Calculated properties

Within r2SCAN on HSE06 geometries, Fe on La's site in hexagonal La2O3 (space group P-3m1) (charge +1, spin 3, about Cs symmetry, nucleus: O with 5 La at 2.68 to 2.80 Å and 4 O at 2.97 to 3.02 Å, 3.31 Å from the atom with the most spin) is found to have a nuclear quadrupole coupling constant of ¹⁷O of -14.1 MHz and an integrated spin magnetization in the atom's Voronoi volume of 0.792 electrons.